Computed values

## bond-breaking step CH3OH* → CH3O* + hydrogen adatom on rhodium (211) with a preadsorbed CO density of 9.4 nm⁻², slab area 1.07 × 10⁻¹⁴ cm² per cell
RPBE//rev-vdW-DF2 results
remark: the layer rearranges into a higher form than its reference, and a lower one may exist
reverse activation barrier from the separately adsorbed products: 0.54 eV
TS energy shift, covered minus clean surface, gas-referenced: 0.98 eV

## reaction Al(Me-amd)Cl2* → AlCl2* + Me-amd* on Al/Cu-terminated η2-CuAl(001) (axes b < c < a), Me-amd: N,N'-dimethylacetamidinate
harmonic transition-state theory on rev-vdW-DF2 results
remark: this method missed its lab check on barriers
log10(kf/s⁻¹) at 200 °C: 11.1
log10(kf/s⁻¹) at 300 °C: 11.5
log10(kf/s⁻¹) at 400 °C: 11.7
lg(k_rev/s⁻¹) at 300 °C, site-normalised, unit coverages: 10.7
log10 of the probability of reaction per surface impingement from the gas at 300 °C: 0.0

## reaction Ir(EtCp)(cod)* → Ir(cyclo[CCH2CH2CHCHCH2CH2CH])(EtCp)* + H* on Ir(211) precovered with 5.5 H per nm², 1.82 nm² cell, cod: 1,5-cyclooctadiene
rev-vdW-DF2 results
remark: this method missed its lab check on clean surfaces' barriers; the barrier may be far too high, as the path may not begin at the reactant's lowest pose; any barrier to entering the layer is left out
transition-state energy referenced to the vapor-phase reactant: -2.29 eV

## reaction Mo((CH3)3CN)2Cl2* → Mo(CH3C(CH2)(CH3)N)((CH3)3CN)Cl2* + H* on Mo(110) precovered with 11.4 H per nm², slab area 1.75 × 10⁻¹⁴ cm² per cell
harmonic transition-state theory on optB88-vdW//rev-vdW-DF2 results
remark: the same calculation in rev-vdW-DF2 missed its lab check on clean surfaces' barriers; may be too fast, as any rise to the separated fragments isn't counted
log10(kf/s⁻¹) at 200 °C: 5.1
log10(kf/s⁻¹) at 300 °C: 6.4
log10(kf/s⁻¹) at 400 °C: 7.4
common logarithm of the reaction probability per surface collision from the gas phase at 300 °C, layer blocking not included: 0.0

## gas-phase reaction Hf(CH3)2Cp2 + Si(CH3)(OSiH3)3 → Hf(CH3)3Cp + Si(OSiH3)3(cyclo[CHCHCHCHCH]), second reactant: a molecular model of a methyl; surface modeled: a low-k organosilicate
PBE0-D3(BJ)//ωB97X-D3(BJ) results
remark: not checked against measurements
ΔH_rxn at 298 K: 177.1 kJ mol⁻¹

## gas-phase abstraction W((CH3)3CN)2(N(CH3)2)2 + OH → W((CH3)3CN)2(CH3NCH2)(N(CH3)2) + H2O
PBE0-D3(BJ)//ωB97X-D3(BJ) results
remark: the same calculation in ωB97M-V missed its lab check on transition metals' reaction enthalpies
ΔH_rxn at 298 K: -117.4 kJ mol⁻¹

## dangling bond of N3≡Ga• type near the SiO2 interface with both polar faces of GaN, 0.7 Å into the GaN from interface 1, the Ga face, (0001), of GaN against SiO2, total charge 0, reaction: among the atoms of Ga-H + H′2, a step that breaks Ga-O, Ga-H and H-H and forms Ga-H and H-H
r2SCAN + transition-state theory with a kT/h prefactor results
remark: one path at one site in one model; a more direct path may be much lower; the products have a lower arrangement; not checked against measurements
log10 k_−1 (k_−1 in s⁻¹, reverse step, ZPE-corrected) at 125 °C: 10.6
log10 k_−1 (k_−1 in s⁻¹, reverse step, ZPE-corrected) at 400 °C: 11.8

## reaction HfI4(g) + 2 SiH3N(CH3)2(g) → HfSi2(s) + 2 CH3NCH2(g) + 4 H2(g) + 4 I(g)
RPBE//rev-vdW-DF2 results
remark: this method missed its lab check, putting depositions too far uphill
electronic contribution to the reaction energy: 9.89 eV
reaction free energy at 200 °C with each gas at 1 bar: 5.75 eV
reaction free energy at 300 °C with each gas at 1 bar: 4.99 eV
reaction free energy at 400 °C with each gas at 1 bar: 4.21 eV

## clean Sc2O3(111), bixbyite (D5_3) structure, reaction Sc(OCH3)3* + 3 H* (on O) → Sc vacancy holding 3 H + Sc(OCH3)3(g) at a top Sc atom (originally bonded to 5 O), periodic surface cell, 1.67 nm² in area
HSE06-D3(BJ)//r2SCAN+rVV10 results
remark: not checked against measurements
desorption energy (E_des) of the etch product: 6.00 eV

## regular Si–O bond, near-interface, SiO2 on 4H-SiC polar faces, model #4, 1.4 Å into the amorphous SiO2 from interface 1, the Si face, (0001), of 4H-SiC against SiO2, total charge 0, reaction: Si-O + H2 → Si-H + H-O
r2SCAN+rVV10 + transition-state theory with a kT/h prefactor results
remark: one path at one site in one model; not checked against measurements
log₁₀ of the forward reaction rate (s⁻¹) including zero-point energy at 125 °C: -17.4
log₁₀ of the forward reaction rate (s⁻¹) including zero-point energy at 400 °C: -4.8
log10 k_−1 (k_−1 in s⁻¹, reverse step, ZPE-corrected) at 125 °C: 3.2
log10 k_−1 (k_−1 in s⁻¹, reverse step, ZPE-corrected) at 400 °C: 7.4

## W-substituted anatase TiO2 (I41/amd) ([W] = 9.1×10²⁰ cm⁻³, 3.12% of Ti sites), periodically repeated neutral dopants, lattice constants fixed at the undoped r2SCAN values, no SOC
TASK on r2SCAN geometries results
remark: the same calculation in HSE06 missed its lab check
optical m* for n-type carriers: 1.14 m0
ωp (unscreened): 1.49 eV

## AlH(CH3)2 + TiCl4 → AlH(CH3)Cl + Ti(CH3)Cl3 (gas-phase ligand exchange)
CCSD(T)//ωB97X-D3(BJ) results
remark: not checked against measurements; DFT didn't confirm the whole path; a lower saddle may exist; part of the path wasn't followed, so the barrier may be higher; its basis overbinds saddles with such heavy atoms, so the barrier is probably too low
enthalpy change from the separated reactants to the singlet activated complex at 298 K: -12.6 kJ mol⁻¹

## ZrSiO4 [I41/amd], La on Zr's site next to P on Si's site, charge 0, atom: O with 1 P at 1.55 Å and 2 Zr at 2.22 to 2.31 Å, 1.5 Å from the defect
HSE06 ΔSCF on r2SCAN geometries results
remark: such values missed their lab check
O 1s XPS chemical shift relative to the defect-free host: 1.08 eV

## reaction SiCH3* + H* → CH4* + Si* on Sc/Si-terminated ScSi(010) (axes c < a < b)
optB88-vdW//rev-vdW-DF2 results
remark: not checked against measurements
ΔE_rxn (species adsorbed separately): -0.33 eV

## amorphous Al2O3 on amorphous InGaZnO4, Ga atom (bonded to 3 O at 1.77 to 1.86 Å and 1 N at 2.10 Å; bonded to the added N; 4.2 Å into the amorphous InGaZnO4 from the interface) at an O vacancy with added N (charge +5; 3.5 Å into the amorphous InGaZnO4 from the interface) in a stack
HSE06 ΔSCF results
remark: atoms' shifts narrowly missed their lab check; one small model of the interface; includes a wider rearrangement of the stack; an unsure alignment; atoms move off their sites; the defect has rebonded away from its first site
EB(Ga 2p, with defect) − EB(Ga 2p, same atom without defect): 1.16 eV

## pristine β-Ga2O3(010), surface Ga atom (bonded to H and 3 O; 0.2 Å above the adsorbate-free surface's top heavy atom) beside reacted SiH3(NiPr2) (split into C6H16NSi (on Ga and O) and H (on Ga)), at a coverage of 0.73/nm²
r2SCAN ΔSCF on r2SCAN+rVV10 geometries results
remark: its lab check passed, but had no case like this; the surface is metastable, as it has a lower form; its calibration, in a metal, may not carry over; other products may be lower
EB(Ga 2p3/2) (adsorbate-free surface E_vac = 0, calibrated to one experimental line): 1122.93 eV